DFT results

indium telluride (In2Te) in P-3m1, (0001) slab by r2SCAN+rVV10 -> electron work function 3.81 eV
Fe-Ni-Ga compound Fe2Ni5Ga in Fmmm, (111) slab by DFT (r2SCAN) -> electron work function 4.49 eV
hafnium titanium antimonide (HfTiSb) in Pnma, (101) slab by DFT (r2SCAN) -> electron work function 3.81 eV
(210) orthorhombic AlPdY surface by DFT (r2SCAN) -> electron work function 3.61 eV
thallium tin telluride (TlSn2Te3) in Immm, (103) slab by r2SCAN+rVV10 -> electron work function 4.70 eV
Ir-Pt compound Ir5Pt4 in I4/mmm, (110) slab by DFT (r2SCAN) -> electron work function 5.65 eV
Mg-Ir compound Mg6Ir in Cmcm, (221) slab by DFT (r2SCAN) -> electron work function 3.62 eV
calcium rhodium arsenide (CaRhAs2) in Pnma, (301) slab by r2SCAN+rVV10 -> electron work function 4.31 eV
hafnium niobium indium carbide (HfNbInC) in P-3m1, (10-10) slab by DFT (r2SCAN) -> electron work function 4.01 eV
Mg-Ir-In compound MgIrIn2 in Cmcm, (001) slab by DFT (r2SCAN) -> electron work function 3.91 eV
Mn-Be compound MnBe3 in P4/mmm, (111) slab by DFT (r2SCAN) -> electron work function 4.95 eV
Nb-Au compound NbAu3 in I4/mmm, (101) slab by r2SCAN+rVV10 -> electron work function 4.97 eV
In-Pb-Bi compound In4PbBi3 in I4/mcm, (103) slab by r2SCAN+rVV10 -> electron work function 4.14 eV
ErNi2Ge2 in I4/mmm, (105) surface, no spin by DFT (r2SCAN) -> electron work function 4.11 eV
Hf-Zn-Al compound HfZnAl2 in P4/mmm, (101) slab by r2SCAN+rVV10 -> electron work function 4.12 eV
yttrium sulfide (Y2S) in P4/nmm, (110) slab by DFT (r2SCAN) -> electron work function 2.92 eV
NiZnAl4 in I41/amd, (110) surface, no spin by DFT (r2SCAN) -> electron work function 4.51 eV
Co2ZrAl in Fm-3m, (110) surface by DFT (r2SCAN) -> electron work function 4.12 eV
CrB-type NbB in Cmcm, (111) surface by DFT (r2SCAN) -> electron work function 4.17 eV [expt.: NbB (Cmcm): work function = 3.61 eV (298 K)]
Mn-Ga-Al compound MnGaAl2 in I4/mmm, (111) slab by DFT (r2SCAN) -> electron work function 4.24 eV
Ti-W compound TiW4 in C2/m, (510) slab by DFT (r2SCAN) -> electron work function 4.74 eV
Y3AuO in Cmcm, (130) surface by r2SCAN+rVV10 -> electron work function 3.22 eV
lithium tin selenide (LiSn4Se5) in I4/m, (100) slab by r2SCAN+rVV10 -> electron work function 4.54 eV
zirconium oxide (Zr3O) in R-3c, (01-12) slab by DFT (r2SCAN) -> electron work function 3.56 eV